Q: What does r2SCAN ΔSCF on r2SCAN+rVV10 geometries give for an F atom (bonded to Xe, and to Ti of the surface) of intact adsorbed XeF2 on bare anatase TiO2(101) (coverage 0.86 per nm²) (remark: not checked against measurements; at best metastable, as a reacted form is lower)?
A: The F 1s binding-energy shift excluding final-state relaxation, relative to F bound to Xe in gaseous XeF2 is 1.20 eV.

Q: What does r2SCAN ΔSCF on r2SCAN+rVV10 geometries give for an F atom (in F5W; bonded to W; F-W 1.83 Å; one of 3 alike) of the adsorbed product of the step WF6 → WF5* + F* on bare (10-10) face of GaN (coverage = 1.01/nm2) (remark: not checked against measurements; the product may have lower forms)?
A: The F 1s binding-energy shift excluding final-state relaxation, relative to F bound to W in gaseous WF6 is -0.96 eV.

Q: What does r2SCAN ΔSCF on r2SCAN+rVV10 geometries give for an F atom (in F5W; bonded to W) of the adsorbed product of the step O-H* + WF6 → O-WF5* + HF on OH-terminated β-Ga2O3(010) with 5.8 terminal and 5.8 bridging hydroxyls per nm² (coverage = 0.73/nm2) (remark: not checked against measurements; the product may have lower forms)?
A: The F 1s binding-energy shift excluding final-state relaxation, relative to F bound to W in gaseous WF6 is -2.25 eV.